| Formula | Symmetry | Case | Functional | P-wave modulus (AMSET input) [GPa] |
|---|---|---|---|---|
| Li5BiS4 | Immm | - | strained cells' stresses (r²SCAN) | 73 |
| shirokshinite (KNaMg2Si4O10F2) | - | - | strained cells' stresses (r²SCAN) | 113 |
| CuHg2AlTe4 | I-4, no. 82 | temperature: 300, bands: hse06, carriers: holes, doping: 19 | strained cells' stresses (r²SCAN+rVV10) | 76 |
| CuZnGaSe3 | Cm, no. 8 | temperature: 600, bands: hse06, carriers: electrons, doping: 19 | strained cells' stresses (r²SCAN+rVV10) | 111 |